{"compound": "CaLa2O4", "space_group": "Fd-3m", "method": "PBEsol", "theoretical smallest direct gap [eV]": 3.879}